First-principles data

When the band of the Ge-Si stretch of SiH3 bonded to Ge (2 modes per cell) at the reacting site after the step Si2H6(g) → SiH3* + SiH3* (at two bonded surface atoms (bare Ge and bare Ge)) on otherwise H-covered Si(110) (1.3 nm² cell) is calculated with rev-vdW-DF2 (remark: the product may have lower forms), the mean length of the stretching bonds is 2.411 Å.
We ran rev-vdW-DF2 on the band of the O-H stretch of weakly hydrogen-bonded OH bonded to Si (the higher in wavenumber of 2 such; 2 modes per cell) at the reacting site before the step O-HfCl3* + N2H4 → O-HfCl2(NHNH2)* + HCl (earlier: HfCl4 binds at O-H and loses Cl as HCl) on (101)-oriented alpha-cristobalite SiO2 with 4.9 Q3 Si-OH surface sites per nm² (computational cell 1.6 nm² in area) and found that its mean length of the stretching bonds is 0.974 Å.
We ran DFT-PBEsol on the band of the Hf-O stretch of OH bonded to two Hf (mixed with the skeletal bend at Hf bonded to three Cl and three O; one mode per cell) at the reacting site before the step O-H* + O-HfCl3* → (O)2HfCl2* + HCl (earlier: HfCl4 binds at O-H and loses Cl as HCl) on hydroxylated monoclinic HfO2(-111) slab carrying 2.3 bridging and 2.3 terminal OH groups per square nanometer (computational cell 1.3 nm² in area) and found that its mean length of the stretching bonds is 2.143 Å.
We ran rev-vdW-DF2 on the band of the N-H stretch of weakly hydrogen-bonded NH bonded to two Si (one mode per cell) at the reacting site after the step N-MoF5* + NH3 → N-MoF4(NH2)* + HF (earlier: MoF6 binds at N-H and loses F as HF; one surface proton had also moved) on β-Si3N4(0001) with NH2 and NH coverages of 6.0 and 6.0 nm⁻² (computational cell 1.5 nm² in area) (remark: the product may have lower forms) and found that its mean length of the stretching bonds is 1.027 Å.
When the band of the symmetric N-C stretch of CH3 bonded to N (mixed with the rock of CH3 bonded to N; one mode per cell) at the reacting site before the step NMe2* + H* → HNMe2 (earlier: HNMe2 dissociates at a bond to H) on bare Ru(0001) (1.0 nm² cell) is calculated with DFT-PBEsol, the mean length of the stretching bonds is 1.457 Å.